First-principles data

formula	symmetry	system	functional	remark	result
HfZrO4	Pc	C on O's site next to Ti on Hf's site, polar orthorhombic phase, Hf and Zr in alternate (001) planes, charge -1, spin 1/2, on the O site with 2 Hf and 1 Zr at a mean 2.11 Å, about C1 symmetry, nucleus: Ti with 1 C at 1.90 Å and 6 O at 2.06 to 2.42 Å, part of the defect, 1.9 Å from the atom with the most spin	DD-PBE0 on HSE06 geometries	transition-metal guests' couplings missed their lab check; this charge is never the stable one; the orbital term is left out, and may be large	axial ⁴⁷Ti hyperfine coupling b (A∥ = a + 2b) 2.27 MHz
transition state no. 3 for the NH3-aided aqueous hydrolysis of the Ge-Si bond in the SiGe cluster model GeH(SiH3)(OH)-SiH3	-	3 further explicit waters, etchant at 1 mol/L, associative path; at this point: H transfer	ωB97M-V/SMD//B3LYP-D4	-	intrinsic atomic orbital charge on the central Ge 0.98 e; intrinsic atomic orbital charge on the leaving Si -0.02 e
Si2Cl6(ads) → SiCl2SiCl3(ads) + Cl(ads) on Si-terminated CoSi2(111), acac-precovered at 3.4 nm⁻²	-	1.49 nm² cell, acac: acetylacetonate	harmonic transition-state theory on rev-vdW-DF2	this method missed its lab check on clean surfaces' barriers; the surface itself rearranges; the layer rearranges into a lower form than its reference; the layer has a lower arrangement that the search missed; counts from the reactant's rearranged layer; the top may be too high, as its layer is in a higher form than the reactant's; the barrier may be too low, as DFT didn't follow the whole path; may be too fast, as any rise to the separated fragments isn't counted	log10 of the forward rate constant in s⁻¹ (200 °C) 2.4; log10 of the forward rate constant in s⁻¹ (300 °C) 4.3; log10 of the forward rate constant in s⁻¹ (400 °C) 5.6
gallium zinc oxide (amorphous, 1 Ga per 5 Zn)	-	Zn atom (bonded to 4 O at 1.96 to 2.16 Å), defect-free, quenched sample 6	r²SCAN with semicore states	such values missed their lab check; a learned potential made the glass	quadrupole coupling C_Q of ⁶⁷Zn 19.0 MHz
Rh	No. 225	interstitial C paired with Ti substituting for Rh, 108-site supercell, 2.19 Å apart, sharing 4 host neighbours, C beside 5 Rh	r2SCAN	-	shortest C-Rh distance 1.93 Å
alpha-CaF2	-	fluorine divacancy (Vac_F–Vac_F), in its lowest form at each charge	HSE06	the supercell may bias an open shell's anisotropy; not checked against measurements	lowest principal value of the elastic dipole (positive if it expands the crystal) (charge -1, Fermi level at the valence band top) 4.4 eV; middle principal value of the elastic dipole (positive if it expands the crystal) (charge -1, Fermi level at the valence band top) 4.7 eV; highest principal value of the elastic dipole (positive if it expands the crystal) (charge -1, Fermi level at the valence band top) 5.9 eV
one Re atom on free-standing monolayer 1H-WS2 with two neighbouring empty S columns	-	-	r²SCAN+rVV10	not checked against measurements; a trap on the path costs more to leave; leaving the opening costs more	barrier to pass through the sheet from where it lands 1.55 eV
Si(110) with adsorbed H covering the rest of the surface	-	band of the bend of SiH bonded to three Si (4 modes per cell) at the reacting site after the step SiH3CH3(g) → SiH3* + CH3* (at two bonded surface atoms (bare Si and bare Si)), 1.3 nm² cell	rev-vdW-DF2	the product may have lower forms	harmonic wavenumber (intensity-weighted mean) 607 cm-1